DFT results

A neutral Al-on-Cu antisite in chalcopyrite CuAlSe2 (I-42d) (32-atom cell, from the pure elements) was studied in DFT-PBE, where its formation energy E_f equals 2.22 eV. Within DFT-PBEsol, a neutral cadmium vacancy in ordered Cd0.5Hg0.5S0.5Te0.5 (P3m1) (+0.8% biaxial strain in the (0001) plane of the ordered structure, 36-atom supercell, referenced to the pure elements) is found to have a formation energy E_f of 2.14 eV. A neutral La vacancy in MgLaGa (P31m) (27-atom cell, from the pure elements) was studied in vdW-DF2 (remark: doubtful: it includes the strain energy of another functional's geometry), where its formation energy E_f equals 1.83 eV. Within PBE+D3(BJ), a neutral carbon vacancy in CGeSn2 (P-4m2) (vs. pure elements, 32 atoms/cell) (remark: doubtful: it includes the strain energy of another functional's geometry) is found to have a formation energy E_f of -1.79 eV. A neutral sulfur vacancy (site 2 of 4) in S4SeTeZn6 (P3m1) (vs. pure elements, 36 atoms/cell) was studied in DFT-PBEsol, where its formation energy E_f equals 3.75 eV. Neutral silicon on the germanium site (site 1 of 2) in ordered Ge2.5Si0.5N4 (I-4) (vs. pure elements, 28 atoms/cell) was studied in PET-OMat-S (machine-learned potential), where its formation energy E_f equals -2.31 eV. Within PBE+D3(BJ), a neutral sulfur vacancy (site 2 of 3) in ordered Hf0.5Zr0.5S1.5Se0.5 (P3m1) (vs. pure elements, 24 atoms/cell) is found to have a formation energy E_f of 4.34 eV. Within DFT-PBEsol, a neutral O interstitial in alpha-cristobalite SiO2 (P41212) (24-atom cell, Si-rich) (remark: doubtful) is found to have a formation energy E_f of 6.10 eV. Neutral lithium on the niobium site in ordered LiTa0.5Nb0.5O3 (R3) (vs. pure elements, 40 atoms/cell) was studied in DFT-PBE (remark: doubtful: it includes the strain energy of another functional's geometry), where its formation energy E_f equals 11.71 eV. A neutral Si vacancy (next to 4 Hf, 9 Si and 1 Ta) in Hf3TaSi8 (C222) (24-atom cell, from the pure elements) was studied in MACE-MPA-0 (machine-learned potential), where its formation energy E_f equals 1.71 eV. Neutral copper on the tin site in copper zinc tin sulfide Cu2ZnSnS4 (I-42m) (vs. pure elements, 32 atoms/cell) was studied in BLYP+D3 (remark: doubtful: it includes the strain energy of another functional's geometry), where its formation energy E_f equals 1.22 eV. Within DFT-PBEsol, a neutral chromium vacancy (site 2 of 3) in Cr2O2Se2Zn (Cm) (vs. pure elements, 28 atoms/cell) is found to have a formation energy E_f of 1.87 eV. Within DFT-PBEsol, neutral hafnium on the titanium site in CHfNTi (R3m) (vs. pure elements, 28 atoms/cell) (remark: doubtful: it includes the strain energy of another functional's geometry) is found to have a formation energy E_f of -0.40 eV. Within PW91, a neutral yttrium vacancy in M'-O4TaY (vs. pure elements, 24 atoms/cell) (remark: doubtful: it includes the strain energy of another functional's geometry) is found to have a formation energy E_f of 14.56 eV. A neutral germanium vacancy (site 2 of 2) in ordered Ge0.2Si0.8 (Cm) (in the silicon-rich limit, using a cell of 30 atoms) was studied in DFT (LDA) (remark: doubtful: it includes the strain energy of another functional's geometry), where its formation energy E_f equals 3.66 eV. Within PET-OMat-S (machine-learned potential), neutral titanium on the niobium site in titanium tantalum niobium carbide TiTaNbC3 (P3m1) (vs. pure elements, 24 atoms/cell) is found to have a formation energy E_f of -0.83 eV. A neutral Si-on-Co antisite in B20 CoSi (P213) (32-atom cell, Si-rich) was studied in DFT-r2SCAN, where its formation energy E_f equals 2.68 eV. Within DFT-r2SCAN, a neutral cesium vacancy in ClCsITl (P4mm) (vs. pure elements, 32 atoms/cell) (remark: doubtful: it includes the strain energy of another functional's geometry) is found to have a formation energy E_f of 4.00 eV. The neutral tin self-interstitial in ordered SnS1.25Se0.75 (Cm) (vs. pure elements, 24 atoms/cell) was studied in PET-OMat-S (machine-learned potential), where its formation energy E_f equals -0.02 eV. The neutral arsenic self-interstitial in AsGa2N (P3m1) (vs. pure elements, 32 atoms/cell) was studied in DFT-PBE, where its formation energy E_f equals 2.80 eV. A neutral magnesium vacancy (site 1 of 2) in ordered Mg0.25Zn0.75O (Cm) (vs. pure elements, 32 atoms/cell) was studied in MACE-MPA-0 (machine-learned potential), where its formation energy E_f equals 6.93 eV. Within PBE+D3(BJ), a neutral tantalum vacancy in ordered Ta0.5Nb0.5S2 (P63/mmc) (vs. pure elements, 36 atoms/cell) is found to have a formation energy E_f of 5.60 eV. Within SevenNet-l3i5 (machine-learned potential), a neutral interstitial hydrogen atom in tantalum tungsten selenide TaWSe4 (P-3m1) (vs. pure elements, 36 atoms/cell) (remark: doubtful: it includes the strain energy of another functional's geometry) is found to have a formation energy E_f of 3.04 eV. A neutral tellurium vacancy in wurtzite MgTe (in the tellurium-rich limit, using a cell of 36 atoms) was studied in DFT (LDA) (remark: doubtful: it includes the strain energy of another functional's geometry), where its formation energy E_f equals 3.71 eV.